When gaseous WH3 (name: tungsten trihydride) is calculated with ωB97M-V//ωB97X-D3(BJ) (remark: not checked against measurements; a ground state's spin is unsure), the adiabatic ionization energy (AIE) including structural rearrangement of the cation is 8.62 eV.

We ran ωB97M-V//ωB97X-D3(BJ) on the electron-induced loss of a singly charged fluorine cation from gas-phase FeF2(CO)4 leaving neutral FeF(CO)4 and 2 free electrons (remark: not checked against measurements; the double hybrid and the other functionals disagree; a ground state's spin is unsure) and found that its thermodynamic energy threshold E_thr at 0 K is 20.94 eV.

When rutile TiO2 ((101) film at +2% biaxial strain, space group P1, the ideal rutile cell's axes, single domain at 0 K and fixed strain) is calculated with DFT-LDA (remark: the same calculation in r2SCAN+rVV10 missed its lab check; its symmetry isn't settled; undoped rutile TiO2 comes out much too soft), the avg. static dielectric constant κ is 445, the static relative permittivity along the film normal is 386, the a-axis static dielectric constant is 301, the static relative permittivity along the b axis is 262 and the static εr along c is 770.

When an isolated In atom dissolved in bond-switching-generated amorphous SiO2 of standard density (EF halfway between the valence and conduction band edges) is calculated with HSE06 on r2SCAN geometries (remark: not checked against measurements; the glass is a bond-switching model), the stable charge state q is 1 e.

We ran PBEsol on HSE06 geometries on the Zn–Ga complex (Zn(Si)–Ga(Si)) in diamond cubic Si (Fd-3m, no. 227) (0 charge state, S = 1/2, symmetry close to Cs) (remark: probably depends on the cell's size) and found that its total spin population on the Ga atoms is 0.01 electrons, its total spin population on the Si atoms is 0.92 electrons and its total spin population on the Zn atoms is 0.07 electrons.

When NiAl (Pm-3m) (in tension along [211], other stresses relaxed) is calculated with r2SCAN meta-GGA, the strain perpendicular to both the pulling direction and [01-1] at 21.9% axial extension is -1.0 %, the strain perpendicular to both the pulling direction and [01-1] at 22.5% axial extension is -0.9 %, the strain perpendicular to both the pulling direction and [01-1] at 23.8% axial extension is -0.7 % and the strain perpendicular to both the pulling direction and [01-1] at 25% axial extension is -0.3 %.

When polar o-HfO2 with 6.25% of the cations replaced by Er and 1.56% of the O sites left vacant as compensation (Hf30Er2O63 SQS (one configuration), (001) film, in-plane strain +2% biaxial, single domain, long axis labelled 1, polarization axis labelled 3 with its sense taken from the fluorite parent) is calculated with r2SCAN+rVV10 (remark: not checked against measurements), the d33,f along the film normal is -5.47 pm/V.

When an O atom (bonded to 3 In; 2.92 Å from the defect) at an O vacancy (charge +2; the missing O was bonded to 2 In, 1 Ga and 1 Zn; nearest metals Zn at 2.5 Å, In at 2.8 Å, Ga at 2.8 Å, In at 3.3 Å and In at 3.5 Å) in In-Ga-Zn oxide (amorphous, 3:2:1 metal atomic ratio) is calculated with r2SCAN meta-GGA (remark: such values missed their lab check; a learned potential made the glass; includes a lasting rearrangement of the glass), the ¹⁷O NMR quadrupolar coupling parameter C_Q is 5.11 MHz and the η (EFG) is 0.15.

When orthorhombic NiLuC2 (Amm2, no. 38) is calculated with RPBE (remark: not checked against measurements; the lattice has imaginary phonons at 295 K in one or more functionals), the ρ₀λ product along a (constant mean free path approximation) is 10.3 ×10⁻¹⁶ Ω m², the product of bulk resistivity and electron mean free path for current along b, with constant mean free path is 34.4 ×10⁻¹⁶ Ω m², the product of bulk resistivity and electron mean free path for current along c, with constant mean free path is 62.3 ×10⁻¹⁶ Ω m² and the direction-averaged ρ₀λ product (constant mean free path approximation) is 21.1 ×10⁻¹⁶ Ω m².

When a single Co adatom at a B step (with a triangular microfacet) of Rh(111) is calculated with transition-state theory on RPBE with PBEsol's prefactor (remark: the same calculation in r2SCAN+rVV10 missed its lab check on barriers; the prefactor is assumed, and may be tenfold off), the per-path rate constant for interlayer exchange down the step at 25 °C is 3.7e+06 s⁻¹, the per-path rate constant for interlayer exchange down the step at 100 °C is 5.7e+07 s⁻¹, the per-path rate constant for interlayer exchange down the step at 250 °C is 1.3e+09 s⁻¹ and the per-path rate constant for interlayer exchange down the step at 400 °C is 7.3e+09 s⁻¹.

We ran RPBE ΔSCF on r2SCAN+rVV10 geometries on a P atom (in ClP; bonded to Cl, and to 3 Ir of the surface) of reacted PCl3 (split into ClP (on Ir) and 2 × Cl (on Ir)) on bare Ir(111) (coverage 0.98 per nm²) (remark: its lab check passed, but had no case like this; other products may be lower) and found that its P 2p3/2 core-level binding energy relative to EF (calibrated against one experimental peak) is 130.08 eV.

When the reaction Ti(CH3CH(CH3)O)2(NH)* → Ti(CH3CH(CH3)O)2* + NH* on N/Ti-terminated TiN(100) is calculated with harmonic transition-state theory on optB88-vdW//rev-vdW-DF2 (remark: the same calculation in rev-vdW-DF2 missed its lab check on barriers), the decadic logarithm of the forward rate coefficient in s⁻¹ at 200 °C is -12.6, the decadic logarithm of the forward rate coefficient in s⁻¹ at 300 °C is -8.3, the decadic logarithm of the forward rate coefficient in s⁻¹ at 400 °C is -5.3 and the log₁₀(k_−1/s⁻¹), reverse step, per site with θ = 1 for each reacting adsorbate, T = 300 °C is 6.4.

When O at an interstitial site in amorphous In-Ga-Zn oxide (In:Ga:Zn = 10:1:1 at. ratio) (peroxide dumbbell when relaxed at charge 0, O–In bonds of 2.18/2.26 Å at one end and 2.16/2.22 Å at the other, εF at CBM, vs. ½O2) is calculated with HSE06 hybrid DFT (remark: a learned potential made the glass; not checked against measurements, and a related check on crystals missed; one site in one model), the E_f (q = 0) is 1.09 eV and the E_f (q = -2) is 0.11 eV.

When the reaction O-Zr(C5H5)(NMe2)2* + H2O → O-Zr(C5H5)(NMe2)(OH)* + HNMe2 (co-reactant's ligand exchange; following O-H* + ZrCp(NMe2)3 → O-Zr(C5H5)(NMe2)2* + HNMe2; the grafted Zr is bonded to two O of the surface) on hydroxylated monoclinic ZrO2(-111), with 4.5 bridging OH per nm² (1.33 nm² cell) is calculated with HSE06-D3(BJ)//r2SCAN+rVV10 (remark: not checked against measurements), the energy of adsorption before reaction, with negative values for bound states is -1.15 eV, the E_rxn (separated products vs. separated reactants) is -1.01 eV and the reaction energy to the adsorbed product state, referenced to the separated reactants, before desorption is -0.15 eV.

We ran HSE06 ΔSCF on r2SCAN+rVV10 geometries on a Cl atom (bonded to Si, and to Hf of the surface) of intact adsorbed SiCl4 on a-HfO2 (6.7 OH/nm²) (θ = 0.84 nm⁻²) (remark: not checked against measurements; one small patch, and a learned potential made the glass; at best metastable, as a reacted form is lower) and found that its Cl 2p3/2 XPS chemical shift referenced to the Cl atom bonded to Si in the free SiCl4 molecule is -3.60 eV.

When substitutional Ru on the Si sublattice paired with a single Si vacancy in orthorhombic Ru2Si (Pnma, no. 62) is calculated with DFT (PBEsol) (remark: the same calculation in r2SCAN missed its lab check on diffusion in compounds; its lowest form is Ru vacancy plus 2 × Ru on Si's site; a lower path may exist), the activation energy for b-axis migration, measured from the lowest-lying metastable configuration on the path is 3.26 eV, the activated-state energy for defect transport in the b direction, measured from the unreconstructed structure is 3.18 eV, the migration energy along the c axis is 3.89 eV, the Ea of diffusion along [001], formation energy included, stoichiometric material at 300 °C is 7.17 eV, the Em (∥ c) from the lowest metastable minimum on the path is 3.64 eV and the saddle-point energy relative to the unreconstructed defect, along c is 3.31 eV.

We ran r2SCAN + T-matrix and Boltzmann transport on Ru on C's site in C (Fd-3m) (neutral, 1e20 defects/cm³) (remark: this method missed its lab check) and found that its average inverse relaxation time for phonon-defect scattering at 4 THz is 6.2 ns⁻¹, its average inverse relaxation time for phonon-defect scattering at 6 THz is 570 ns⁻¹, its average inverse relaxation time for phonon-defect scattering at 8 THz is 160 ns⁻¹, its average inverse relaxation time for phonon-defect scattering at 12 THz is 51 ns⁻¹, its average inverse relaxation time for phonon-defect scattering at 16 THz is 93 ns⁻¹ and its average inverse relaxation time for phonon-defect scattering at 24 THz is 110 ns⁻¹.

When the C2H2 adsorbate on the Si termination of TiSi(210) (axis convention b < c < a) is calculated with r2SCAN+rVV10//rev-vdW-DF2 (remark: the same calculation in rev-vdW-DF2 missed its lab check), the adsorption energy E_ads (negative = bound) is -2.73 eV and the formation energy referenced to gas-phase CH4 and H2 is 2.18 eV.

We ran PBEsol ΔSCF on HSE06 geometries on an O atom (bonded to 3 Hf at 2.02 to 2.18 Å; 2.5 Å from the defect's centre; 3.2 Å into the monoclinic HfO2 from the interface) at an O vacancy (charge 0; 1.8 Å into the monoclinic HfO2 from the interface) in a stack of monoclinic HfO2(001) film on an amorphous SiO2 substrate (remark: atoms' shifts narrowly missed their lab check; one small model of the interface) and found that its ΔBE of O 1s (reference: mean line inside monoclinic HfO2, defect absent) is -0.09 eV, its initial-state binding-energy shift ΔE_init of O 1s w.r.t. the interior average of pristine monoclinic-phase HfO2 is -0.06 eV and its O 1s final-state shift relative to the mean line of the defect-free monoclinic HfO2 interior is -0.03 eV.

We ran HSE06 on r2SCAN+rVV10 geometries on anatase TiO2 with gallium replacing 3 of the titanium atoms and 1 gallium interstitial in every 16 formula units (most stable arrangement identified, P1 cell fully relaxed at 0 GPa) (remark: not checked against measurements) and found that its computed band gap Eg is 3.5 eV.

When gaseous Mo(O2CH)2⁻ (sextet, rearranged, anion of: bis(formato)molybdenum) is calculated with B2GP-PLYP-D3(BJ)//ωB97X-D3(BJ) (remark: a ground state's spin is unsure), the Eel(quartet) − Eel(sextet) is 0.33 eV.

We ran transition-state theory on optB88-vdW//r2SCAN+rVV10 (no better than guessing on published processes) on the initial uptake of tricarbonyl(trimethylenemethane)ruthenium after the inhibitor pyridine (100 Pa; a full layer wherever it stays) on clean (001) surface of C54-phase TiSi2 compared with an amorphous SiO2 surface bearing 4.1 OH/nm² (at 10 Pa precursor) (remark: r2SCAN+rVV10 missed its lab check on sticking probabilities; first steps on ideal surfaces, not a film's selectivity; one patch of a glass that a learned potential made; the limits are for a further step that takes 1 s or no time; the reference surface relaxed to a lower form; the slab has a lower form; this approach missed its lab check on selectivity; uptake on TiSi2(001) is rough) and found that its lower end of the estimated range of log10 of the TiSi2(001) versus SiO2 uptake-rate ratio at 250 °C is -19.1, its lower end of the estimated range of log10 of the TiSi2(001) versus SiO2 uptake-rate ratio at 350 °C is -16.1, its upper limit of the common logarithm of the ratio of the uptake rate on the (001) surface of TiSi2 to that on SiO2 at 250 °C is -16.9 and its upper limit of the common logarithm of the ratio of the uptake rate on the (001) surface of TiSi2 to that on SiO2 at 350 °C is -12.2.

We ran PBE0-D3(BJ) on the gas-phase reaction WF6(PMe3) → WF6 + PMe3 and found that its length of the W-P bond to the dissociating ligand before dissociation is 2.615 Å, its total Wiberg-Mayer bond order to the dissociating ligand is 0.58, its relaxed force constant of the cleaved bond, before cleavage is 124 N/m, its Bader charge of the leaving ligand in the reactant is 0.43 e and its non-ZPE-corrected dissociation energy to fragments in their unrelaxed geometries is 207 kJ mol⁻¹.

We ran B2GP-PLYP-D3(BJ)//ωB97X-D3(BJ) on dissociative electron attachment to gas-phase MoSF2 yielding S⁻ and MoF2 (remark: not checked against measurements; spin-contaminated) and found that its thermodynamic energy threshold E_thr at 0 K is 2.68 eV.